Simulation summary

HSE06 predicts that Cr1 Lu1 O6 Sr2 (C2/m) has a computed bandgap of 1.53 eV.

r2SCAN gives In1 Pu1 (P4/mmm) a magnitude of the spin contribution to the plutonium magnetic moment in the presence of SOC of 5.18 μB.

r2SCAN predicts that Ca1 Ge1 La1 Zn1 (F-43m) has an occupation n_4s per Ge atom of 1.5, a centroid of the occupied Ge 4s PDOS (E_F = 0) of -8.32 eV, an occupation n_4p per Ge atom of 3.4 and a centroid of the occupied Ge 4p PDOS (E_F = 0) of -2.01 eV.

r2SCAN gives Sr3SnRuO7 (I4mm) a ⟨μ_spin(Ru)⟩ including induced moments of 2.04 μB.